DFT results

Within DFT-r2SCAN, orthorhombic ZrCrGe (Pnma) is found to have a largest magnetic moment from the spin density integrated over an atomic sphere of 2.97 μB and a ΔE (lowest non-altermagnetic order minus lowest altermagnetic order) of -191 meV per magnetic atom.